Relaxed structures from a DFT study of Be on In's site in In2O3 (Ia-3)

They can include metastable forms and reference structures, such as a clean host or a free molecule. Learned potentials proposed many of the starting structures, and made any amorphous part.

A periodic cell (BeIn63O96, net moment 1 μB), relaxed in HSE06:
160
Lattice="0 -10.157 -10.157 0 -10.157 10.157 -10.157 0 10.157" pbc="T T T"
In -2.181 -10.174 -7.635
In -0.001 -7.622 -7.277
O -0.944 -11.595 -6.426
O -1.414 -8.817 -6.075
In -0.024 -15.228 -5.056
In -2.541 -12.349 -5.077
In -0.002 -10.157 -5.08
O -1.432 -13.887 -4.09
O -3.611 -8.817 -4.113
O -4.083 -11.599 -3.736
O -1.331 -11.12 -3.655
O -1.005 -6.487 -3.731
In -0.01 -12.68 -2.866
In -2.227 -5.087 -2.551
In -2.206 -15.227 -2.52
In -2.893 -10.15 -2.545
In -5.072 -12.688 -2.193
In -0.016 -7.616 -2.192
O -3.736 -14.261 -1.405
O -6.419 -11.165 -1.371
O -1.341 -9.188 -1.41
O -0.974 -3.657 -1.353
O -0.973 -13.8 -1.327
O -4.103 -8.731 -1.329
O -1.409 -16.569 -0.972
O -3.644 -11.498 -0.96
O -1.425 -6.416 -0.969
In -0.01 -15.221 0.019
In -2.539 -13.03 0.018
In -7.61 -12.359 0.005
In -5.074 -10.16 0.003
In -2.554 -7.963 -0.007
In -2.533 -2.886 -0.008
O -3.648 -16.587 0.976
O -1.403 -11.488 0.99
O -6.512 -8.815 0.966
O -3.664 -6.424 0.971
O -1.4 -1.352 0.951
O -0.935 -18.902 1.317
O -4.103 -3.665 1.333
O -1.345 -14.248 1.444
O -4.111 -13.819 1.354
O -6.041 -11.579 1.373
O -8.808 -11.129 1.411
O -3.737 -9.187 1.439
O -0.984 -8.713 1.363
O -6.426 -6.051 1.413
O -1.342 -4.116 1.418
In -5.086 -7.622 2.193
In -7.272 -10.166 2.541
In -2.897 -5.076 2.531
In -2.895 -15.231 2.553
In -2.188 -10.145 2.555
In -5.079 -12.708 2.902
In -0.049 -7.556 2.891
In -5.061 -2.558 2.889
O -3.71 -0.997 3.645
O -4.12 -16.658 3.737
O -1.353 -16.208 3.664
O -6.443 -14.294 3.672
O -9.186 -13.877 3.736
O -3.725 -11.126 3.663
O -8.807 -9.189 3.662
O -6.053 -8.745 3.734
O -4.111 -6.506 3.734
O -1.357 -6.021 3.67
O -6.424 -4.128 3.658
O -0.946 -11.533 3.758
O -3.684 -13.9 4.127
O -6.501 -11.523 4.125
O -1.384 -8.783 4.143
O -8.75 -6.42 4.115
O -3.654 -3.752 4.11
In -2.555 -17.441 5.071
In -5.151 -15.308 5.068
In -0.011 -15.228 5.082
In -7.63 -13.054 5.093
In -2.536 -12.35 5.069
In -5.085 -10.163 5.079
In -7.623 -7.961 5.079
In -2.56 -7.26 5.089
In -5.087 -5.077 5.082
In -7.619 -2.872 5.079
Be -8.031 -17.482 5.454
O -6.769 -16.69 6.04
O -3.665 -8.815 6.032
O -1.429 -13.878 6.054
O -8.733 -11.502 6.061
O -6.51 -6.42 6.05
O -6.061 -13.87 6.42
O -4.103 -11.585 6.415
O -9.195 -8.729 6.426
O -0.994 -6.494 6.432
O -6.057 -3.653 6.427
O -3.827 -16.23 6.5
O -8.835 -14.258 6.513
O -1.324 -11.094 6.495
O -6.427 -9.184 6.5
O -3.745 -6.043 6.505
O -8.818 -4.076 6.502
O -6.235 -19.497 6.641
In -5.149 -17.83 7.249
In 0.001 -12.675 7.28
In -5.085 -7.616 7.27
In -7.292 -15.248 7.627
In -7.965 -10.15 7.624
In -2.875 -10.147 7.603
In -7.274 -5.068 7.623
In -10.117 -17.75 7.922
In -5.077 -12.714 7.942
O -3.738 -14.27 8.729
O -6.413 -11.139 8.711
O -1.302 -9.165 8.683
O -8.815 -6.047 8.744
O -6.055 -16.657 8.797
O -8.825 -16.188 8.761
O -9.179 -11.569 8.841
O -4.077 -8.729 8.785
O -6.047 -6.498 8.807
O -9.164 -1.402 8.788
O -8.716 -18.961 9.105
O -6.499 -13.895 9.181
O -3.638 -11.509 9.156
O -8.745 -8.802 9.19
O -6.497 -3.751 9.193
In -5.081 -15.245 10.146
In -5.045 -10.163 10.114
In -2.511 -7.959 10.142
In -7.618 -17.429 10.15
In -7.604 -12.351 10.153
In -10.151 -10.137 10.177
In -7.606 -7.274 10.151
In -10.155 -5.069 10.152
In -5.076 -5.086 10.164
O -6.46 -8.822 11.042
O -8.737 -13.863 11.142
O -8.728 -3.743 11.138
O -9.185 -16.648 11.506
O -6.009 -11.612 11.46
O -3.687 -9.208 11.524
O -9.181 -6.486 11.541
O -8.793 -11.075 11.631
O -6.422 -6.068 11.581
In -5.057 -7.65 12.341
In -10.145 -2.552 12.346
In -10.148 -12.672 12.375
In -7.964 -15.235 12.701
In -7.119 -10.174 12.66
In -7.955 -5.124 12.722
O -8.905 -9.318 13.568
O -5.937 -8.857 13.778
O -9.19 -13.809 13.904
O -6.484 -11.55 14.254
O -8.751 -6.57 14.399
In -5.089 -10.137 15.227
In -10.132 -10.086 15.287
O -8.734 -11.425 16.202
O -8.967 -8.462 16.383
In -7.875 -10.117 17.732
In -10.137 -10.159 20.279

A periodic cell (BeIn63O96, charge +1, net moment 2 μB), relaxed in HSE06:
160
Lattice="0 -10.157 -10.157 0 -10.157 10.157 -10.157 0 10.157" pbc="T T T"
In -2.197 -10.156 -7.614
In -0.002 -7.621 -7.278
O -0.936 -11.621 -6.42
O -1.416 -8.824 -6.049
In -2.529 -12.368 -5.07
In -5.076 -10.153 -5.077
O -1.403 -13.915 -4.098
O -3.652 -8.813 -4.114
O -4.096 -11.572 -3.737
O -1.335 -11.135 -3.661
O -0.966 -6.503 -3.734
In -2.21 -15.242 -2.52
In -2.867 -10.148 -2.541
In -2.194 -5.092 -2.546
In -0.013 -17.797 -2.168
In -5.074 -12.676 -2.206
O -3.739 -14.243 -1.424
O -6.41 -11.123 -1.413
O -1.328 -9.176 -1.408
O -0.97 -13.815 -1.339
O -4.087 -8.718 -1.347
O -0.941 -3.659 -1.327
O -3.646 -11.486 -0.973
O -1.385 -6.405 -0.959
O -1.439 -16.58 -0.934
In -5.08 -15.21 -0.019
In -0.003 -15.234 0.005
In -2.529 -13.019 -0.002
In -7.587 -12.372 0.026
In -5.061 -10.135 -0.011
In -2.517 -7.943 0.005
In -5.071 -5.078 -0.007
In -2.538 -2.885 -0.017
In -0.001 -0.009 -0.006
O -3.729 -16.577 0.974
O -1.409 -11.471 0.977
O -6.489 -8.806 0.969
O -3.645 -6.409 0.971
O -1.423 -1.35 0.967
O -0.97 -18.907 1.347
O -4.113 -13.802 1.332
O -6.038 -11.55 1.337
O -4.075 -3.655 1.341
O -1.353 -14.25 1.425
O -8.804 -11.183 1.411
O -3.705 -9.172 1.42
O -0.917 -8.675 1.36
O -6.418 -6.04 1.409
O -1.276 -4.112 1.41
Be -7.337 -14.853 2.13
In -5.075 -7.611 2.191
In -2.9 -15.226 2.529
In -7.266 -10.151 2.534
In -2.876 -5.077 2.544
In -2.192 -10.159 2.55
In -5.094 -12.682 2.865
In -5.067 -2.535 2.883
In -0.02 -7.644 3.033
O -6.621 -14.246 3.426
O -8.812 -9.2 3.643
O -6.42 -4.103 3.649
O -4.137 -16.645 3.717
O -1.369 -16.209 3.652
O -0.982 -11.595 3.745
O -3.736 -11.133 3.657
O -6.048 -8.74 3.73
O -4.128 -6.497 3.734
O -1.385 -6.044 3.692
O -3.714 -0.974 3.663
O -9.36 -13.622 3.887
O -3.738 -13.896 4.098
O -6.49 -11.506 4.107
O -1.455 -8.843 4.143
O -8.747 -6.429 4.1
O -3.654 -3.734 4.106
In -5.129 -15.265 5.029
In -2.542 -17.43 5.075
In -0.006 -15.238 5.068
In -7.578 -13.034 5.086
In -2.56 -12.369 5.08
In -10.149 -10.164 5.078
In -5.077 -10.155 5.076
In -0.008 -10.19 5.11
In -7.62 -7.963 5.071
In -2.578 -7.275 5.091
In -5.086 -5.075 5.074
In -7.617 -2.884 5.071
In 0 -5.172 5.156
O -6.502 -16.575 6.038
O -1.435 -13.903 6.046
O -8.725 -11.51 6.046
O -6.511 -6.422 6.05
O -3.669 -8.821 6.06
O -6.038 -13.828 6.36
O -4.116 -11.583 6.42
O -9.186 -8.736 6.418
O -6.049 -3.65 6.419
O -6.423 -19.337 6.503
O -3.739 -16.204 6.475
O -8.794 -14.268 6.49
O -1.353 -11.154 6.517
O -6.425 -9.186 6.493
O -1.022 -6.541 6.472
O -3.756 -6.042 6.505
O -8.82 -4.122 6.49
In -5.072 -17.772 7.266
In -10.149 -12.703 7.276
In -5.083 -7.622 7.268
In -7.274 -15.25 7.612
In -7.959 -10.158 7.612
In -2.888 -10.162 7.622
In -7.268 -5.065 7.598
In -5.077 -12.699 7.948
In -10.147 -7.611 7.963
O -8.823 -16.216 8.732
O -3.724 -14.267 8.726
O -6.417 -11.124 8.737
O -6.049 -16.654 8.806
O -9.183 -11.567 8.81
O -1.356 -9.198 8.753
O -4.117 -8.737 8.818
O -6.028 -6.48 8.806
O -8.789 -6.013 8.775
O -9.169 -1.466 8.848
O -8.736 -18.987 9.209
O -6.489 -13.888 9.156
O -3.659 -11.505 9.184
O -8.714 -8.791 9.174
O -6.512 -3.723 9.176
In -7.613 -12.349 10.149
In -7.56 -7.261 10.111
In -7.618 -17.428 10.156
In -5.072 -10.155 10.163
In -10.135 -10.136 10.164
In -2.559 -7.964 10.171
In -10.109 -5.047 10.165
O -8.734 -13.885 11.12
O -6.487 -8.761 11.137
O -9.324 -6.736 11.41
O -8.503 -3.909 11.402
O -9.187 -16.653 11.501
O -6.043 -11.563 11.502
O -8.8 -11.12 11.572
O -3.741 -9.176 11.59
O -6.58 -5.89 11.571
In -10.151 -2.537 12.29
In -10.151 -12.687 12.352
In -5.121 -7.593 12.361
In -7.961 -15.234 12.691
In -7.273 -10.157 12.71
O -9.186 -13.817 13.887
O -8.82 -9.244 13.852
O -6.063 -8.733 13.894
O -6.485 -11.503 14.267
O -8.849 -6.492 14.362
In -7.643 -7.964 15.249
O -8.729 -11.52 16.228
O -9.202 -8.772 16.616
In -10.15 -12.708 17.431
In -7.953 -10.167 17.788

A periodic cell (BeIn63O96, net moment 1 μB), relaxed in HSE06:
160
Lattice="0 -10.157 -10.157 0 -10.157 10.157 -10.157 0 10.157" pbc="T T T"
In -2.197 -10.157 -7.619
In -0.004 -7.62 -7.274
O -0.935 -11.617 -6.426
O -1.42 -8.824 -6.05
In -2.528 -12.37 -5.076
O -1.404 -13.917 -4.103
O -3.653 -8.814 -4.115
O -4.101 -11.574 -3.742
O -1.339 -11.142 -3.667
O -0.965 -6.507 -3.741
In -2.213 -15.248 -2.525
In -2.873 -10.155 -2.543
In -2.185 -5.1 -2.532
In -0.012 -17.797 -2.174
In -5.081 -12.682 -2.207
O -3.741 -14.253 -1.426
O -6.418 -11.124 -1.413
O -1.335 -9.192 -1.424
O -0.973 -13.825 -1.345
O -4.098 -8.726 -1.349
O -0.922 -3.688 -1.306
O -3.655 -11.494 -0.978
O -1.427 -6.429 -0.974
O -1.434 -16.585 -0.938
In -0.004 -15.238 0.003
In -2.535 -13.031 -0.005
In -7.59 -12.378 0.033
In -5.073 -10.139 -0.011
In -2.523 -7.967 0.013
In -5.065 -5.079 -0.005
In -2.519 -2.89 -0.019
O -3.708 -16.577 0.971
O -1.412 -11.51 0.971
O -6.506 -8.803 0.97
O -3.646 -6.412 0.975
O -1.417 -1.344 0.964
O -0.971 -18.901 1.349
O -4.11 -13.8 1.334
O -6.04 -11.548 1.343
O -4.076 -3.653 1.341
O -1.35 -14.27 1.423
O -8.808 -11.15 1.409
O -3.748 -9.183 1.425
O -0.996 -8.769 1.368
O -6.42 -6.038 1.409
O -1.283 -4.094 1.423
Be -7.334 -14.854 2.142
In -0.001 -12.691 2.191
In -5.079 -7.612 2.191
In -2.9 -15.228 2.527
In -2.192 -10.153 2.549
In -7.268 -10.147 2.536
In -2.876 -5.073 2.547
In -5.094 -12.682 2.868
In -5.07 -2.534 2.881
O -6.614 -14.249 3.46
O -8.815 -9.197 3.647
O -6.423 -4.103 3.648
O -4.131 -16.643 3.719
O -1.366 -16.208 3.653
O -0.983 -11.596 3.744
O -3.735 -11.13 3.662
O -6.054 -8.737 3.734
O -4.131 -6.497 3.735
O -1.383 -6.035 3.679
O -3.713 -0.975 3.66
O -9.363 -13.614 3.896
O -3.732 -13.893 4.1
O -6.49 -11.503 4.11
O -1.423 -8.814 4.121
O -8.745 -6.428 4.101
O -3.662 -3.732 4.109
In -5.132 -15.262 5.027
In -5.077 -20.306 5.075
In -2.542 -17.427 5.078
In -0.006 -15.238 5.073
In -7.577 -13.034 5.091
In -2.554 -12.364 5.082
In -10.151 -10.165 5.079
In -5.076 -10.15 5.079
In -0.011 -10.163 5.086
In -7.624 -7.965 5.079
In -2.56 -7.284 5.073
In -0.002 -5.18 5.148
In -5.088 -5.079 5.077
In -7.621 -2.881 5.071
O -6.497 -16.576 6.044
O -8.725 -11.507 6.049
O -1.437 -13.901 6.055
O -3.669 -8.817 6.06
O -6.512 -6.424 6.051
O -6.035 -13.825 6.37
O -4.116 -11.582 6.423
O -9.192 -8.737 6.414
O -6.053 -3.655 6.416
O -6.426 -19.338 6.5
O -3.739 -16.201 6.478
O -8.794 -14.267 6.495
O -1.35 -11.148 6.515
O -6.427 -9.187 6.498
O -1.027 -6.54 6.475
O -3.758 -6.049 6.504
O -8.818 -4.112 6.48
In -5.072 -17.772 7.264
In -10.149 -12.707 7.275
In -5.095 -7.616 7.285
In -7.271 -15.248 7.613
In -7.965 -10.15 7.624
In -2.887 -10.16 7.621
In -7.281 -5.077 7.608
In -5.072 -12.697 7.957
In -10.149 -7.613 7.972
O -8.82 -16.215 8.731
O -3.722 -14.263 8.728
O -6.416 -11.124 8.739
O -8.819 -6.015 8.727
O -6.047 -16.653 8.808
O -9.186 -11.58 8.812
O -1.355 -9.196 8.753
O -4.113 -8.736 8.817
O -6.064 -6.497 8.831
O -9.172 -1.462 8.845
O -8.737 -18.981 9.203
O -6.487 -13.888 9.162
O -3.655 -11.503 9.189
O -8.722 -8.81 9.173
O -6.51 -3.722 9.165
In -5.087 -5.065 10.136
In -7.619 -17.426 10.154
In -7.616 -12.348 10.15
In -10.148 -10.14 10.168
In -5.08 -10.142 10.163
In -2.557 -7.965 10.173
In -7.657 -7.225 10.201
In -10.117 -5.138 10.237
O -8.734 -13.892 11.117
O -6.495 -8.751 11.141
O -9.29 -6.658 11.392
O -8.454 -3.835 11.429
O -9.187 -16.657 11.501
O -6.043 -11.56 11.501
O -8.801 -11.128 11.571
O -3.743 -9.175 11.59
O -6.504 -5.855 11.599
In -10.132 -2.534 12.282
In -5.131 -7.573 12.353
In -7.963 -15.233 12.691
In -7.274 -10.147 12.703
In -10.124 -7.584 13.05
O -8.813 -9.227 13.826
O -9.19 -13.819 13.882
O -6.053 -8.726 13.896
O -6.486 -11.502 14.264
O -8.856 -6.498 14.395
In -7.651 -7.962 15.243
O -8.739 -11.515 16.219
O -9.202 -8.775 16.617
In -10.153 -12.714 17.442
In -7.96 -10.171 17.781
In -10.155 -10.159 20.307

A periodic cell (BeIn63O96, charge -1), relaxed in HSE06:
160
Lattice="0 -10.157 -10.157 0 -10.157 10.157 -10.157 0 10.157" pbc="T T T"
In -2.186 -10.173 -7.637
In -0.002 -7.623 -7.276
O -0.947 -11.589 -6.432
O -1.415 -8.814 -6.075
In -2.545 -12.353 -5.085
In -0.004 -10.158 -5.085
O -1.433 -13.89 -4.101
O -3.606 -8.816 -4.114
O -4.085 -11.601 -3.741
O -1.336 -11.123 -3.666
O -0.999 -6.485 -3.733
In -0.012 -12.686 -2.879
In -2.894 -10.15 -2.551
In -2.219 -5.082 -2.551
In -2.209 -15.232 -2.528
In -5.079 -12.685 -2.196
In -0.015 -7.619 -2.194
O -3.74 -14.265 -1.409
O -6.427 -11.162 -1.371
O -1.339 -9.192 -1.425
O -0.97 -3.654 -1.353
O -0.978 -13.809 -1.336
O -4.098 -8.729 -1.328
O -1.411 -16.575 -0.973
O -3.651 -11.501 -0.969
O -1.424 -6.415 -0.971
In -0.01 -15.231 0.015
In -2.541 -13.034 0.01
In -7.616 -12.358 0.001
In -5.074 -10.161 -0.001
In -2.542 -7.969 -0.001
In -5.078 -5.086 -0.007
In -2.535 -2.884 -0.008
O -3.651 -16.589 0.973
O -1.418 -11.494 0.973
O -6.509 -8.817 0.967
O -3.66 -6.425 0.969
O -1.401 -1.351 0.951
O -0.941 -18.902 1.321
O -0.987 -8.719 1.341
O -4.103 -3.664 1.334
O -1.347 -14.258 1.434
O -4.112 -13.818 1.351
O -6.042 -11.582 1.37
O -8.807 -11.128 1.415
O -3.742 -9.193 1.437
O -6.423 -6.056 1.415
O -1.343 -4.111 1.417
In -5.079 -7.626 2.191
In -7.269 -10.167 2.541
In -2.881 -5.086 2.536
In -2.896 -15.23 2.551
In -2.177 -10.145 2.553
In -5.075 -12.705 2.903
In -5.079 -2.537 2.878
O -3.705 -1.002 3.644
O -4.116 -16.652 3.735
O -1.351 -16.205 3.663
O -6.441 -14.288 3.673
O -9.189 -13.856 3.733
O -0.962 -11.574 3.733
O -3.732 -11.123 3.658
O -8.807 -9.189 3.658
O -6.053 -8.743 3.734
O -4.111 -6.508 3.732
O -1.334 -6.055 3.652
O -6.423 -4.13 3.656
O -3.68 -13.898 4.127
O -6.5 -11.519 4.124
O -1.429 -8.809 4.142
O -8.75 -6.421 4.116
O -3.656 -3.753 4.101
In -2.555 -17.436 5.071
In -5.148 -15.307 5.069
In -0.009 -15.222 5.079
In -7.631 -13.055 5.089
In -2.521 -12.339 5.059
In -5.08 -10.162 5.078
In -7.623 -7.963 5.078
In -2.55 -7.271 5.075
In -5.084 -5.078 5.075
In -0.027 -5.079 5.087
In -7.617 -2.872 5.081
Be -8.025 -17.482 5.453
O -6.74 -16.692 6.042
O -8.735 -11.499 6.039
O -3.675 -8.811 6.039
O -6.512 -6.422 6.049
O -1.427 -13.876 6.055
O -6.058 -13.866 6.421
O -4.095 -11.586 6.414
O -9.198 -8.728 6.418
O -1.005 -6.492 6.432
O -6.055 -3.66 6.427
O -3.817 -16.226 6.5
O -8.833 -14.256 6.512
O -1.303 -11.074 6.465
O -6.432 -9.188 6.496
O -3.748 -6.046 6.499
O -8.819 -4.077 6.502
O -6.219 -19.506 6.653
In -5.144 -17.828 7.247
In -0.003 -12.655 7.272
In -5.085 -7.619 7.271
In -7.29 -15.249 7.624
In -7.97 -10.157 7.618
In -2.865 -10.15 7.595
In -7.276 -5.071 7.622
In -10.115 -17.752 7.919
In -5.075 -12.708 7.945
O -3.736 -14.269 8.728
O -6.414 -11.14 8.708
O -1.306 -9.167 8.689
O -8.817 -6.047 8.746
O -6.052 -16.657 8.8
O -8.82 -16.189 8.761
O -9.185 -11.571 8.801
O -4.087 -8.738 8.789
O -6.05 -6.498 8.807
O -9.17 -1.398 8.794
O -8.719 -18.965 9.132
O -6.495 -13.894 9.182
O -3.641 -11.506 9.16
O -8.745 -8.802 9.18
O -6.5 -3.749 9.191
In -5.069 -10.166 10.14
In -2.519 -7.965 10.137
In -7.616 -17.43 10.152
In -7.605 -12.351 10.157
In -10.148 -10.148 10.172
In -7.613 -7.273 10.16
In -10.155 -5.077 10.162
In -5.081 -5.086 10.166
O -8.732 -13.904 11.131
O -6.485 -8.814 11.057
O -8.729 -3.744 11.138
O -9.184 -16.664 11.506
O -6.032 -11.58 11.486
O -8.785 -11.154 11.536
O -3.686 -9.207 11.519
O -9.177 -6.493 11.549
O -6.42 -6.057 11.586
In -5.064 -7.656 12.341
In -10.144 -2.549 12.343
In -10.141 -12.675 12.351
In -7.963 -15.238 12.698
In -7.258 -10.119 12.72
In -7.963 -5.131 12.739
In -10.115 -7.652 13.081
O -8.927 -9.29 13.634
O -5.899 -8.872 13.768
O -9.186 -13.81 13.899
O -6.496 -11.548 14.262
O -8.728 -6.499 14.433
In -10.055 -10.085 15.196
In -5.095 -10.139 15.218
O -8.721 -11.433 16.218
O -8.944 -8.425 16.445
In -7.884 -10.095 17.728
In -10.138 -10.156 20.284
